Calculated properties

the gas-phase reaction [CuBr]2 → 2 CuBr | ωB97M-V//PBE0-D3(BJ) (remark: not checked against measurements) | dissociation enthalpy at 298 K: 214.4 kJ/mol | Δ_rG (298 K, 1 bar): 172 kJ/mol | Δ_rG (500 K, 1 bar): 143 kJ/mol | Δ_rG (700 K, 1 bar): 114 kJ/mol
amorphous InGaZnO4 (cooled at 270 K/ps), O atom (bonded to 2 Ga and 2 Zn; 2.48 Å from the defect) at interstitial H (charge +1; as a hydroxyl; nearest metals Ga at 2.3 Å, Zn at 2.5 Å, Zn at 2.6 Å, Ga at 2.6 Å and Zn at 2.8 Å) | r2SCAN (remark: such values missed their lab check; a learned potential made the glass; includes a lasting rearrangement of the glass) | ¹⁷O QCC (C_Q): 3.82 MHz | EFG asymmetry parameter η: 0.67